Compound; Space group; System; Method; Result
ordered Sn₀.₂Si₀.₈C; Cm; under uniaxial strain of +1% in the [010] direction; PBEsol; "cell parameter a 10.52 angstrom; cell length b 3.198 angstrom; unit cell dimension c 7.774 angstrom; density 4.255 g cm⁻³; avg. NN distance rNN 1.906 angstrom; min. C–1NN distance 1.857 angstrom"
WMoSe3Te; P3m1; -1.5% uniaxial strain along [1-100]; PBE+D3(BJ); average strain perpendicular to the loading direction 0.267 %
Cs2PbF6; Fm-3m; -; PBE+D3; "shear modulus (VRH average) 5.69 GPa; isotropic Young's modulus in the Voigt–Reuss–Hill (VRH) scheme 15.34 GPa; elastic stiffness constant C11 23.97 GPa; elastic stiffness constant C12 13.20 GPa; elastic stiffness constant C44 5.91 GPa"
Pt4Tl2Bi3Cl3; -; sheet; PBE; calculated bandgap energy 1.35 eV